Computed values

At the r2SCAN meta-GGA level, BaBiO2Cl (space group Cmcm) shows a formation energy from the elements of -2.24 eV per atom.

According to r2SCAN meta-GGA, Sm4O4Se3 (space group Amm2) has an ε(0) of 21.7.

According to r2SCAN, from the Fermi surface, Hf2CoGa8 (space group P4/mmm) has a direction-averaged plasma frequency of 5.22 eV.

At the r2SCAN+rVV10 level, Tl2Sn2S3 (space group C2/c) shows a formation energy from the elements of -0.49 eV per atom.

According to r2SCAN+D4, Li3Ge4Br11 (space group C2) has a formation energy from the elements of -0.92 eV per atom.

At the r2SCAN meta-GGA level, RbNbWO6 (space group Imma) shows a magnetization M of 0.00 μ_B/atom.

At the vdW-DF-cx level, LiHCl2 (space group R-3m) shows a formation energy from the elements of -1.24 eV per atom.

At the r2SCAN meta-GGA level, LaBiMn2O6 (space group R3) shows a largest atomic magnetic moment of 3.64 Bohr magnetons, a μ_0M_s of 0.77 T and a ferromagnetic stabilization energy relative to the lowest competing magnetic order of 25 meV per magnetic atom.